Computed values

Measurements on CeO2 (Fm-3m) find a mean surface energy of 0.86 J/m² (surface enthalpy, hydrated surface, averaged over facets, calorimetry on nanoparticles). According to r2SCAN meta-GGA, the (111) facet of ceria (CeO2) (Fm-3m) (thickness t = 6.2 Å) has a surface energy of 0.86 J/m².
At the WC level, the (110) TiPdNiSn surface (F-43m) (thickness t = 8.8 Å) (remark: doubtful: it includes the strain energy of another functional's geometry) shows a surface energy of 1.57 J/m².
At the MACE-MPA-0 (machine-learned potential) level, the (001) TaAl6 surface (I4/mmm) (thickness t = 14.3 Å) shows a surface energy of 0.95 J/m².
According to GGA-PBEsol, the (10-10) surface of ReO3 (P6/mmm) (12.3 Å film) has a surface energy of 1.06 J/m².
At the EAM (force field) level, the (110) AuAg4 surface (I4/mmm) (thickness t = 6.1 Å) shows a surface energy of 0.99 J/m².
According to GGA-PBEsol, the (10-11) VNi6Ge6 surface (P6/mmm) (thickness t = 11.3 Å) has a surface energy of 1.55 J/m².
At the MACE-MPA-0 (machine-learned potential) level, the (101) surface of SrRu2Ge2 (I4/mmm) (4.0 Å film) shows a surface energy of 1.39 J/m².
At the GGA-PBEsol level, the (110) Co2PtNi2Al5 surface (P4/mmm) (thickness t = 8.0 Å) shows a surface energy of 1.97 J/m².
At the PET-MAD-S 1.6 (machine-learned potential) level, the (10-10) Sc4IrCu2Al surface (R-3m) (thickness t = 4.0 Å) shows a surface energy of 1.58 J/m².
According to r2SCAN meta-GGA, the (11-20) surface of FePd3 (R-3m) (5.4 Å film) has a surface energy of 1.83 J/m².
At the DFT-LDA level, the (100) SrCuNiP2 surface (I-4m2) (thickness t = 6.0 Å) (remark: doubtful: it includes the strain energy of another functional's geometry) shows a surface energy of 1.29 J/m².
According to r2SCAN+rVV10, the (11-20) surface of Rh3NiGa2 (P-3m1) (6.3 Å film) (remark: doubtful: it includes the strain energy of another functional's geometry) has a surface energy of 2.19 J/m².